{"compound": "amorphous InGaZnO4", "system": "Ga atom (bonded to 5 O; 3.95 Å from the defect) at an O vacancy (charge 0; the missing O was bonded to 1 Ga and 2 Zn; nearest metals Zn at 1.8 Å, Zn at 2.4 Å, Ga at 3.5 Å, Zn at 3.6 Å and Zn at 3.6 Å)", "method": "r²SCAN", "remark": "such values missed their lab check; a learned potential made the glass; it may ionize in a larger cell; includes a lasting rearrangement of the glass; the sign means little, as η is near 1", "quadrupole coupling C_Q of ⁷¹Ga [MHz]": 14.2, "field-gradient asymmetry η": 0.94}